Computed values

With HSE, we obtain for Na on Sn's site in rutile SnO2 (space group P42/mnm) (remark: a charge may not be stable; the host's gap may be too narrow) a transition level ε(0/-) measured from the VBM of 1.37 eV, a transition level ε(0/-) measured down from the CBM of 1.49 eV, a transition level ε(-/2-) measured from the VBM of 1.56 eV, a transition level ε(-/2-) measured down from the CBM of 1.30 eV, a transition level ε(2-/3-) measured from the VBM of 1.70 eV and a transition level ε(2-/3-) measured down from the CBM of 1.16 eV.
Calculations on an ordered monolayer of the alkene C13H26 (Si-H* + R-CH=CH2 → Si-CH2CH2R*, R = undecyl) on Si(111):H (1 H per topmost Si) (3.91 molecules per nm², 2 per cell) with rev-vdW-DF2 (remark: this kind of calculation missed its lab check) yield a height of the monolayer's topmost atom above that of the uncoated surface, excluding hydrogen atoms of 12.3 Å.
Calculations on the gas-phase reaction cyclo[C(CH2CH3)(SiI3)CHCHCHCH] → cyclo[C(CHCH3)CHCHCHCH] + SiHI3 with PBE0-D3(BJ) (remark: not checked against measurements) yield a reaction enthalpy Δ_rH at T = 298 K of 130.3 kJ/mol and a reaction entropy at 298 K and 1 bar of 188 J/(mol K).
With RPBE//r2SCAN+rVV10, we obtain for the reaction Si-H* + SiMe3(NMe2) → Si-SiMe3* + HNMe2 (ligand exchange on a hydrogen-ended surface) on 4H-SiC(0001), with one H on each top Si atom (0.98 nm² cell) (remark: not checked against measurements; on the hexagonally stacked one of this polytype's two terraces) an adsorption energy before reaction, E(adsorbed) − E(separated) of 0.24 eV, an overall reaction energy, from separated reactants to separated products of 1.22 eV, an energy change from separated reactants to products still adsorbed on the surface of 1.46 eV and a desorption energy of the gaseous product of -0.24 eV.
Calculations on initially bare GaN(10-10), after adsorbing 4.1 HF per nm² (0.99 nm² cell) with r2SCAN+rVV10 yield a q_H from Bader charge analysis, averaged over added H with 1 N in the first coordination shell of 0.43 e and a mean bonded H-N interatomic distance, added H attached to 1 N of 1.025 Å.
With LAK with a full core hole on r2SCAN geometries, we obtain for a hydroxyl's O at interstitial H (charge +1) in amorphous InGaZnO4 (remark: such values missed their lab check; a learned potential made the glass; some sites aren't minima in HSE06; some sites include a lasting rearrangement of the glass) a shift of the onset of the O K-edge absorption (relative to the same atom without the defect, mean over the 8 sites where it's bonded to 1 In, 1 Ga and 1 Zn) of 1.99 eV, an E_onset(defect) − E_onset(defect-free) for the O K edge of the same atom, averaged over the 4 sites bound to 1 In and 1 Zn of 1.41 eV, an E_onset(defect) − E_onset(defect-free) for the O K edge of the same atom, averaged over the 11 sites bound to 1 In and 2 Zn of 2.03 eV, a shift in the centre of gravity of the O K-edge absorption with respect to the same atom in the absence of the defect, mean across 61 sites of 0.90 eV, an O K-edge absorption centroid shift relative to the same atom without the defect, minimum over 61 sites of 0.37 eV and a maximum signed shift among 61 sites of the O K-edge NEXAFS centroid from that of the same atom in the defect-free cell of 1.49 eV.
With r2SCAN+rVV10, we obtain for the nonpolar orthorhombic Pbcn polymorph of HfO₂ at an Ti cation fraction of 6.25% (clamped to the polar phase's (001) plane at -1% biaxial strain, in its own lowest orientation, one quasi-random Hf30Ti2O64 cell) (remark: not checked against measurements) a shortest edge length of the pseudo-cubic unit cell of 4.949 Å, a pseudocubic lattice parameter b_pc, with a_pc ≤ b_pc ≤ c_pc of 5.170 Å and a longest pseudocubic axis of 5.649 Å.
Calculations on the nitrogen-on-oxygen substitutional defect in amorphous indium-gallium-zinc oxide (In:Ga:Zn molar ratio of 10:1:1) (charge +1, as N bonded to an O, with O bonded to In at 2.18 Å, In at 2.24 Å, In at 2.60 Å, and N bonded to Ga at 1.94 Å, In at 2.17 Å, In at 2.39 Å) with r²SCAN (remark: a learned potential made the glass) yield an O–N bond length of 1.529 Å, a highest defect-mode frequency in the harmonic, fixed-host approximation of 781 cm⁻¹, an atoms-in-molecules (AIM) charge on that oxygen atom of -0.92 e and an atoms-in-molecules (AIM) charge on that nitrogen atom of -0.89 e.
With r2SCAN+rVV10, we obtain for Cu-doped Ru(0001) with 0.25 ML Cu substituted in the surface layer (remark: the slab's magnetism may be an artefact; the added element's arrangement is assumed) a d-band centre of top-layer Cu with respect to E_F of -2.68 eV and a d-band centre of top-layer Ru with respect to E_F of -1.52 eV.
With r2SCAN+rVV10, we obtain for tetragonal (P42/nmc) HfO2 with Cd on 3.12% of the cation sites and compensating vacancies on 1.56% of the O sites (stress-free, one quasi-random Hf31CdO63 cell) (remark: not checked against measurements; the cell is held, and may deform if free) an ε_∞ (mean) of 4.73.
Calculations on a Zn atom (neighbours O at 2.06, 2.10, 2.12 and 2.41 Å; H at 1.55 Å; nearest metal In at 2.88 Å; 1.55 Å from the defect) at interstitial H (charge -1; as H on metal; nearest metals Zn at 1.5 Å, Ga at 2.1 Å, In at 3.3 Å, Zn at 3.4 Å and Ga at 3.5 Å) in amorphous 1:2:1 indium-gallium-zinc oxide with r²SCAN (remark: such values missed their lab check; a learned potential made the glass; usually not the lowest form at this charge; includes a lasting rearrangement of the glass) yield a ⁶⁷Zn quadrupole coupling C_Q (eQV_zz/h) of -30.5 MHz and an EFG asymmetry parameter η of 0.33.
Calculations on the Cl_As defect in cubic boron arsenide (with the pure elements as reservoirs) with rev-vdW-DF2 with HSE06 band edges (remark: not checked against measurements) yield a defect formation energy with E_F halfway between the VBM and CBM of 3.93 eV and an equilibrium charge state for a mid-gap Fermi level of 1 e.
With HISS, we obtain for oxygen vacancy in amorphous In–Ga–Zn–O (In:Ga:Zn = 3:1:1) (168-atom sample no. 7, Fermi level at the conduction band minimum, against ½O2) (remark: a learned potential made the glass; not checked against measurements; corrected for the glass's own relaxation) a sum of the lowest formation energy and the long-range migration barrier, charge +2 of 3.50 eV.
With detailed balance with unit sticking on optB88-vdW//rev-vdW-DF2, we obtain for CH₃OH adspecies on the Si termination of Mo₅Si₃(110) (remark: the same calculation in rev-vdW-DF2 missed its lab check on binding energies) a log10 of the thermal desorption rate constant k_des in s⁻¹ at 200 °C of 10.3, a log10 of the thermal desorption rate constant k_des in s⁻¹ at 300 °C of 11.4 and a log10 of the thermal desorption rate constant k_des in s⁻¹ at 400 °C of 12.1.
Calculations on a Ga dangling bond (backed by two As and one O) near the interface of Al2O3 on cation-terminated In0.5Ga0.5As(001) (0.5 Å into the In0.5Ga0.5As from interface 2, the lower cation-terminated (001) face of In0.5Ga0.5As against Al2O3, total charge 0, reaction: Ga-H + H2O → Ga-OH + H2) with RPBE (remark: one path at one site in one model; an end point may not be fully relaxed; the path dips below its end; the products have a lower arrangement; not checked against measurements) yield a relative energy of the final state (zero = neutral passivated site alone + H₂O gas) of 0.48 eV.
With harmonic transition-state theory on RPBE//rev-vdW-DF2, we obtain for the cleavage of adsorbed SiClI₂ into adsorbed SiClI and one I adatom on the Si-terminated (021) face of TiSi₂ in the C49 structure (lattice constants ordered a < c < b) (remark: the surface itself rearranges; an adsorbate has partly split; the barrier may be far too high, as the path may not begin at the reactant's lowest pose) a log10 k_f(200 °C) in s⁻¹ of 12.0, a log10 k_f(300 °C) in s⁻¹ of 12.2 and a log10 k_f(400 °C) in s⁻¹ of 12.4.